Calculated properties

ClFIn2S8Sb4 (Cm) by r2SCAN+D3(BJ) → mean distance from F to its 2 nearest neighbours 2.271 Å, mean distance from Cl to its 2 nearest neighbours 2.687 Å